Computed values

Q: What does GGA-PBE give for MnCo3 [P-6m2]?
A: The c-axis unscreened plasma energy is 4.604 eV, the direction-averaged resistivity scaling figure of merit (ρ0λ) is 5.660 10⁻¹⁶ Ω m², the product of resistivity and electron mean free path in the ab plane is 4.877 10⁻¹⁶ Ω m² and the bulk resistivity × MFP, c direction is 8.339 10⁻¹⁶ Ω m².